Calculated properties

MACE-MPA-0 (machine-learned potential) predicts that Ir₂CaBa₃O₈ in No. 164 (remark: without LO-TO splitting) has a highest optical phonon frequency at Γ of 746 cm^-1.
PET-OMat-S (machine-learned potential) predicts that LiGe₂ in No. 166 (remark: without LO-TO splitting) has a highest optical phonon frequency at Γ of 383 cm^-1.